When KAlSiTeSe3 [P1] is calculated with derived from HSE06, and from the study of doping limits (r2SCAN+rVV10, against HSE06's band edges), the doping-limit window width is 1.14 eV.

When InRuO4 (indium ruthenium oxide) [P21/c] is calculated with DFT-HSE06, the computed band-gap energy is 1.77 eV.

When the Sr-Ni-Cu compound Sr3NiCu3 [C2/m] is calculated with DFT-r2SCAN, the crystallographic density Dx is 4.88 g/cm³, the energy relative to the most stable decomposition products is 75 meV per atom, the E_coh is 3.09 eV per atom and the density of states at the Fermi level is 0.45 per eV per atom.

We ran DFT-r2SCAN on B5C6N5 [Cc] and found that its formation energy is -0.82 eV per atom.

When TlSbO3 [P6322] is calculated with r2SCAN+rVV10 (remark: no self-trapped carrier was found), the self-trapping energy EST of a hole is 0.00 eV.

When the (111) surface of CaBi2O4 [P42/mbc] is calculated with DFT-r2SCAN (remark: perhaps lowered by a distortion), the E_surf is 0.53 J/m2.

We ran DFT-r2SCAN on Ti2SiC [P63/mmc] and found that its formation energy is -0.86 eV per atom.

We ran DFT-r2SCAN on the Ho-Pt-Tl compound Ho4PtTl [F-43m] and found that its atomic volume is 26.3 Å³/atom.